Calculated properties

optB88-vdW//rev-vdW-DF2 run on *ZrHBr3 + *H → *ZrBr3 + *H2 on ZrAl3(110) (D0₂₃, Al-terminated) (remark: the same calculation in rev-vdW-DF2 missed its lab check; only an estimate, as no saddle converged) finished: activation barrier from the separately adsorbed reactants = 1.54 eV
HSE06 (partly with r2SCAN force constants) + T-matrix and Boltzmann transport run on zinc-blende GeSi in F-43m, substitutional S on the Ge site (S_{Ge}), ordered structure, neutral defects at 1 × 10²⁰ cm⁻³, 300 K, RTA (remark: the same calculation in r2SCAN missed its lab check; rough, as its electronic state depends on the k-points; the real, disordered material conducts heat much less well; rough, as a distortion around the defect is nearly unstable; the force constants are rough) finished: phonon frequency (below which 50% of the heat is carried) = 3.0 THz, phonon mean free path (below which 50% of the heat is carried) = 36 nm
r2SCAN molecular dynamics run on bare a-Al2O3 surface, one impact of a neutral 25 eV Ar atom, θ = 0°, impact point 0.1 Å from the topmost atom, O, trajectory 0.10 Å from top-level O and 1.49 Å from Al lying 0.5 Å beneath the top, T = 0 K, depth measured downward from the host's top atom, negative above it (remark: one trajectory, not a mean; a learned potential made the glass) finished: distance from the projectile to its nearest atom (at 62.6 fs) = 2.59 Å, distance from the projectile to its nearest atom (at 103.8 fs) = 2.75 Å, distance from the projectile to its nearest atom (at 146.3 fs) = 2.95 Å, distance from the projectile to its nearest atom (at 186.8 fs) = 2.97 Å, distance from the projectile to its nearest atom (at 261.4 fs) = 2.98 Å, distance from the projectile to its nearest atom (at 297.4 fs) = 3.48 Å
HSE06 + transition-state theory with r2SCAN prefactors run on interstitial H in amorphous In-Ga-Zn oxide (In:Ga:Zn = 2:2:1) (remark: a learned potential made the glass; the activation energy is too high, to judge by measurements) finished: standard deviation over samples of the activation energy of the defect's diffusivity (charge +1, 100 to 400 °C) = 0.14 eV
rev-vdW-DF2 run on surface reaction cyclo[CH2CH2CH2CH2CH2](ads) → cyclo[CH2CH2CH2CH2CH](ads) + H(ads) on Rh(100) (remark: not checked against measurements) finished: reaction energy (each species adsorbed separately) = -0.10 eV
HSE06 on r2SCAN geometries run on amorphous In-Ga-Zn oxide (In:Ga:Zn = 1:2:1), O atom (bonded to 1 In, 2 Ga and 1 Zn; 3.31 Å from the defect) at an O vacancy (charge +2; the missing O was bonded to 1 In, 2 Ga and 1 Zn; nearest metals In at 2.2 Å, Ga at 2.3 Å, Ga at 2.3 Å, Zn at 2.4 Å and Ga at 3.2 Å) (remark: such values missed their lab check; a learned potential made the glass; includes a lasting rearrangement of the glass) finished: quadrupole coupling C_Q of ¹⁷O = 2.91 MHz
r2SCAN-D4/SMD//B3LYP-D4 run on water attack on cluster-modeled Ta2O5 (TaO(OH)2-OTaO(OH)2) with Ta-O bond rupture in aqueous solution, 4 extra explicit H2O, pure water, hydrolysis reaction (remark: this method missed its lab check; the metal has fewer neighbors than in many solids, so may react far more easily than its film; the metal may hold too few waters; ωB97M-V's barriers on metals are below measured ones; forms with a further bridge, which can be much lower, were left out) finished: Gibbs energy barrier at 25 °C (largest rise from the reactants or any minimum reached first) = 64.3 kJ/mol, log10 of the Eyring rate per bond in s⁻¹ (25 °C, in pure water) = 1.5
ωB97M-V//ωB97X-D3(BJ) run on gas-phase ligand-exchange reaction Nb(CH3)3Cl2 + BH3 → NbH(CH3)2Cl2 + BH2CH3 finished: Eckart tunneling factor at the highest transition state (100 °C) = 1, Eckart tunneling factor at the highest transition state (200 °C) = 1, Eckart tunneling factor at the highest transition state (300 °C) = 1, Eckart tunneling factor at the highest transition state (400 °C) = 1